isolated slab with 3 metal-atom layers built from bulk P42/nmc ZrO2 in the (110) orientation, indices based on a 3.6 × 3.6 × 5.2 Å unit cell, bare surfaces by r²SCAN+rVV10 (remark: not checked against measurements; the film left that phase as it relaxed, and what it became depends on the search) → average bond length d_avg of surface O coordinated to 2 metal atoms 2.03 Å, ⟨q_Bader⟩ of surface O_2c -1.27 e, average bond length d_avg of surface O coordinated to 3 metal atoms 2.11 Å, ⟨q_Bader⟩ of surface O_3c -1.33 e
substrate-free HfO2 film 8 cation layers thick, cut parallel to the (011) plane of the monoclinic P21/c crystal, added O coverage of 1 per 37 Å² on each face, bound as peroxide by r²SCAN+rVV10 (remark: not checked against measurements) → average bond length d_avg of surface O coordinated to 2 metal atoms 1.96 Å, ⟨q_Bader⟩ of surface O_2c -1.20 e, average bond length d_avg of surface O coordinated to 3 metal atoms 2.09 Å, ⟨q_Bader⟩ of surface O_3c -1.31 e, mean bond length of peroxide O bound to 1 cation (at the surface) 2.02 Å, mean Bader charge of peroxide O bound to 1 cation (at the surface) -0.59 e
freestanding (011)-oriented Hf0.5Zr0.5O2 thin film 8 cation layers thick, cut from the ferroelectric orthorhombic Pca2_1 phase, polar axis c, Hf and Zr in alternate planes, with 1 × (O replaced by N on the positive face and O replaced by F on the negative face) per 37 Å² cell by r²SCAN+rVV10 (remark: not checked against measurements) → mean cation–O bond length for 2-coordinate O on the positively polarized surface 2.00 Å, average Bader charge of 2-fold coordinated O on the positive polar surface -1.27 e, mean cation–O bond length for 3-coordinate O on the positively polarized surface 2.13 Å, average Bader charge of 3-fold coordinated O on the positive polar surface -1.32 e